Q: What does r²SCAN give for Sb substituting for Nb (7-fold site) in Nb5Te4 (I4/m) (1 in 15)?
A: The density of states within about 0.4 eV of the Fermi energy is 0.579 states/eV per atom.

Q: What does HSE06 give for germanium at the selenium position (GeSe) in chalcopyrite AgAlSe₂ (on 1 of 16 sublattice sites)?
A: The ΔE_sub is 3.26 eV.

Task: estimate the LDA result for a neutral native calcium interstitial (Caᵢ) in hexagonal Ca₅P₃H (P6₃/mcm, hexagonal) (36 atoms/cell) (remark: doubtful).
Answer: total magnetic moment per cell 0.185 Bohr magnetons and maximum spin magnetic moment on a single atom 0.021 Bohr magnetons

Task: estimate the HSE06 result for a neutral silicon antisite on the germanium site (SiGe) in monoclinic In₂GeSiO₇ (Cm, monoclinic) (44 atoms/cell).
Answer: theoretical largest eigenvalue gap in the neighborhood of the Fermi level 4.327 eV and theoretical occupied-unoccupied gap 4.327 eV

Task: estimate the r²SCAN result for In3Ga3As2Sb4 (C222).
Answer: a 3.146 Å, lattice parameter b 23.26 Å, c lattice constant 7.851 Å, D_calc 6.883 g/cm³, average nearest-neighbour interatomic distance 2.772 Å and average distance d_avg from In to the 6 nearest atoms 3.040 Å

Task: estimate the GGA-PBEsol result for orthorhombic ZrCuAl (Imma, orthorhombic).
Answer: density of states within about 0.4 eV of the Fermi energy 0.950 states/eV per atom

Q: What does HSE06 give for orthorhombic Y₂SSe₂ (010) (Immm, orthorhombic) (t_film = 8.4 Å)?
A: The average nearest-neighbour interatomic distance is 2.747 Å, the vertical distance between the film's topmost and bottommost nuclei is 6.336 Å and the shortest interatomic distance d_min is 2.716 Å.

Q: What does HSE06 give for a neutral iodine antisite on the bromine site (IBr) in tetragonal Rb₂PdI₂Br₄ (I4/mmm, tetragonal) (pure-element reservoirs, 36-atom supercell) (remark: doubtful: it includes the strain energy of another functional's geometry)?
A: The formation energy E_f is 0.42 eV.